{"compound": "alpha-quartz GeO2", "space_group": "P3121", "system": "F on O's site next to interstitial H", "method": "HSE06 hybrid DFT", "remark": "the host may rearrange around H_i(-1)", "pair binding energy for Fermi level at the conduction band minimum (isolated defects minus complex) [eV]": -0.27}
{"compound": "rhombohedral LAO", "space_group": "R-3c, #167", "system": "H in an interstitial position complexed with a Si-for-Al substitution", "method": "PBE0", "remark": "Si_Al–H_i(+2) is lower with its parts further apart", "pair binding energy for Si_Al^{+1} + H_i^{+1} ⇌ (Si_Al–H_i)^{+2} (isolated defects minus complex) [eV]": -0.26}
{"compound": "α-Al2O3", "space_group": "R-3c", "system": "Cl on O's site next to Hf on Al's site", "method": "HSE06 hybrid DFT", "remark": "Cl_O–Hf_Al(0) is lower with its parts further apart", "pair binding energy for neutral defects (isolated defects minus complex) [eV]": 1.37}
{"compound": "diamond (carbon)", "system": "substitutional P complexed with substitutional As", "method": "r2SCAN meta-GGA", "pair binding energy for As_C^{+1} + P_C^{+1} ⇌ (As_C–P_C)^{+2} (isolated defects minus complex) [eV]": -2.90}
{"compound": "α-germanium", "system": "lattice vacancy complexed with a lattice vacancy", "method": "r2SCAN meta-GGA", "pair binding energy for v_Ge^{-2} + v_Ge^{-1} ⇌ (v_Ge–v_Ge)^{-3} (isolated defects minus complex) [eV]": 1.17, "pair binding energy for v_Ge^{-2} + v_Ge^{-2} ⇌ (v_Ge–v_Ge)^{-4} (isolated defects minus complex) [eV]": 0.93}
{"compound": "α-quartz silica", "system": "missing O atom complexed with a N-for-O substitution", "method": "r2SCAN meta-GGA", "pair binding energy for N_O^{-1} + v_O^{0} ⇌ (N_O–v_O)^{-1} (isolated defects minus complex) [eV]": 0.15}
{"compound": "m-zirconium dioxide", "system": "N-for-O substitution complexed with a Ca-for-Zr substitution", "method": "r2SCAN meta-GGA", "remark": "the host may rearrange around Ca_Zr–N_O(0)", "pair binding energy for Ca_Zr^{-2} + N_O^{+2} ⇌ (Ca_Zr–N_O)^{0} (isolated defects minus complex) [eV]": 1.26}
{"compound": "beta-gallium(III) oxide", "system": "missing O atom complexed with a Sn-for-Ga substitution", "method": "HSE06 hybrid DFT", "remark": "Sn_Ga–v_O(+3) is lower with its parts further apart", "pair binding energy for Sn_Ga^{+1} + v_O^{+2} ⇌ (Sn_Ga–v_O)^{+3} (isolated defects minus complex) [eV]": -1.22}
{"compound": "diamond cubic silicon", "system": "H in an interstitial position complexed with F in an interstitial position", "method": "r2SCAN meta-GGA", "pair binding energy for F_i^{+1} + H_i^{-1} ⇌ (F_i–H_i)^{0} (isolated defects minus complex) [eV]": 1.73}